When the gas-phase dissociation MeSO3H⁺ → CH3SO2⁺ + OH (parent molecule: methanesulfonic acid) is calculated with ωB97M-V//ωB97X-D3(BJ) (remark: not checked against measurements), the 0 K dissociation energy is 1.65 eV.
We ran ωB97M-V//ωB97X-D3(BJ) on the gas-phase dissociation ZnCpEt⁻ (rearranged) → ZnCp⁻ + C2H5 (remark: not checked against measurements; the ion is at best metastable) and found that its 0 K dissociation energy is 0.80 eV.